compound & space group & case & functional & remark & result & expt. \\
\hline
orthorhombic aluminum orthovanadate (AlVO4) & Cmcm & - & PBEsol+U & - & V/N 10.9 Å³ per atom & - \\
hexagonal NbPdRu & P6_3/mmc & - & HSE06 hybrid DFT & - & enthalpy of formation -0.30 eV per atom & - \\
pyrite-type GeN2 & - & +1% biaxial strain in the (001) plane & GGA-PBEsol & - & strain energy 3.017 meV atom⁻¹; direction-averaged in-plane stress σip (positive for tension) 5.502 GPa & - \\
trigonal AsBeHZn & P3m1 & - & r2SCAN meta-GGA & - & near-Fermi-level density of states (DOS, window half-width ≈ 0.4 eV) 0.149 states/eV per atom; maximum zone-centre phonon frequency ω_max of the modelled cell 1621 cm⁻¹ & - \\
cubic CLiLu & F-43m & - & GGA-PBEsol & - & directional harmonic mean hole mass ⟨1/mh*⟩⁻¹ 0.742 m_e; VRH shear modulus G 54.52 GPa; VRH-averaged elastic modulus E 138.9 GPa; C11 238.2 GPa; C12 34.61 GPa & - \\
trigonal Ge9Si7 & P3m1 & +2.4% uniaxial strain along [0001] & DFT-LDA & doubtful: the gap is so narrow that the bands may be crossed or inverted & calculated band gap 0.07 eV & - \\
rhombohedral C4HfSi3 & R3m & - & r2SCAN meta-GGA & - & density 5.532 g/cm³; average nearest-neighbor distance ⟨dNN⟩ 1.919 Å; lattice parameter a 3.181 Å; c-axis length 31.94 Å; average of the 4 shortest interatomic distances from the Hf site 2.107 Å & - \\
tetragonal cadmium silicon arsenide (CdSiAs2) & P-4m2 & - & LAK & - & V/N 25.2 Å³ per atom & - \\
monoclinic BaFMgO4P & C2/c & - & WC & - & effective mass of electrons 0.44 m_e & - \\
orthorhombic PbS2Zn & Pmn2_1 & at 1 GPa & DFT-LDA & - & V/N 22.8 Å³ per atom & - \\
Ba4Sr2Te3S3 & Cm & - & PET-OMat-S (machine-learned potential) & - & V/N 36.9 Å³ per atom & - \\
tetragonal BiCaIO2 & I4mm & - & rMGGAC & - & E_onset (α = 10 μm⁻¹) 3.564 eV; reflectivity R(λ = 589 nm) 15.11 %; index of refraction at 589 nm 2.272; imaginary part of the refractive index at 589 nm 0.000; index of refraction at 193 nm 2.552; imaginary part of the refractive index at 193 nm 1.326 & - \\
theta-manganese mononitride & - & -1.5% uniaxial strain along [110] & r2SCAN+rVV10 & - & magnetization M 0.00 μ_B/atom & - \\
tetragonal CSn13 & I-4m2 & - & vdW-DF2 & - & enthalpy of formation 0.25 eV per atom & - \\
cubic GeMnRhTi & F-43m & +0.8% biaxial strain in the (001) plane & MACE-MPA-0 (machine-learned potential) & - & min. optical phonon freq. at Γ (imag. as negative) 183.9 cm⁻¹ & - \\
cubic aluminum antimonide (AlSb) & F-43m & -1% uniaxial strain along [111] & revPBE0 & - & calculated band gap 2.38 eV & unstrained AlSb (F-43m): band gap 1.62 eV (300 K) \\